zinc-blende GeSi, Ge-site Ce by DD-RSH-CAM (remark: less sure for a partly filled d or f shell; not converged with the cell's size; not checked against measurements) -> E(+1/−1) - E_VBM 0.45 eV, E_CBM - E(+1/−1) 0.56 eV
Re_Mo substitutional impurity in unsupported Janus monolayer MoSSe with 2H structure by dielectric-dependent range-separated hybrid r²SCAN (remark: such values missed their lab check) -> E(+1/0) - E_VBM 1.68 eV, E_CBM - E(+1/0) 0.91 eV, vacuum-aligned ε(+1/0) -4.65 eV, E(0/−1) - E_VBM 2.48 eV, E_CBM - E(0/−1) 0.12 eV, vacuum-aligned ε(0/-1) -3.86 eV